IrBC3N3 in C2/m, No. 12, non-spin-polarized by r²SCAN → volume 13.4 Å³ per atom
Mn3Fe2Se6 in C222, No. 21 by r²SCAN → largest atomic moment 4.11 μB, magnetisation 0.22 T, lead of parallel spins over the best other order -310 meV per magnetic atom
Lu2Pt2Pb in P42/mnm by r²SCAN → net magnetic moment 0.00 μB per atom
chalcopyrite CaGeN2 by HSE → calculated band gap 4.06 eV
TmAu2 in I4/mmm, No. 139 by GGA-PBE → shear modulus 41.9 GPa, Young's modulus 111 GPa
ordered RuAs0.5P1.5 in Pm, No. 6 by r²SCAN → formation energy -0.62 eV per atom
CsVOS2 in Pbcm, No. 57 by GGA-PBE → density 2.85 g/cm³, cohesive energy 4.48 eV/atom
KHSO4 in P41, No. 76 by r²SCAN → formation energy -1.65 eV per atom [expt.: KHSO4 (Pbca): formation enthalpy = -1160.6 kJ/mol (298.15 K)]
SrIn2S4 in Cmcm, No. 63, gap: HSE06, wavelength: 589, thickness: 500 by r²SCAN+rVV10 with independent particles and HSE06's gap → electronic permittivity by independent particles 6.85
CrFeP in Pnma, No. 62 by r²SCAN → largest atomic moment 2.64 μB, magnetisation 0.00 T, lead of parallel spins over the best other order -295 meV per magnetic atom
CaAl2SiO6 in P21/c, No. 14 by r²SCAN → volume 10.5 Å³ per atom
Fe2Co4NiGa3 in R-3m by GGA-PBEsol → formation energy -0.25 eV per atom
Na4MoO4(SO4) in F222, No. 22 by r²SCAN → calculated band gap 4.27 eV
K4RhO5 in I4, No. 79 by r²SCAN → volume 17.3 Å³ per atom
MgInAlTe4 in I-4, No. 82 by HSEsol → formation energy -0.65 eV per atom
Cs3CuC4 in R-3m, No. 166 by r²SCAN → electronic permittivity by r2SCAN 3.01
BeMnAlO4 in Imma, No. 74 by r²SCAN+U → largest atomic moment 3.29 μB, magnetisation 0.00 T, lead of parallel spins over the best other order -67 meV per magnetic atom
Ra2TiTcO6 in Amm2 by r²SCAN+U → largest atomic moment 1.54 μB, magnetisation 0.00 T, lead of parallel spins over the best other order -347 meV per magnetic atom
LiFe2F6 in P21, No. 4 by r²SCAN+U → calculated band gap 0.87 eV
CsBaCl3 in Cmcm, No. 63 by r²SCAN+rVV10 → volume 36.6 Å³ per atom
RbMn3O6 in Cmcm by HSE → calculated band gap 2.07 eV
C14 Laves phase NbCo2 by r²SCAN → density 8.91 g/cm³, energy above competing phases 17 meV/atom, cohesive energy 5.36 eV/atom, states at Fermi level 1.17 per eV per atom
WFeB in P-62m, No. 189 by r²SCAN → density 13.31 g/cm³, energy above competing phases 29 meV/atom, cohesive energy 6.56 eV/atom, states at Fermi level 0.36 per eV per atom
Na2SiSe3 in Cc, No. 9 by r²SCAN → net magnetic moment 0.00 μB per atom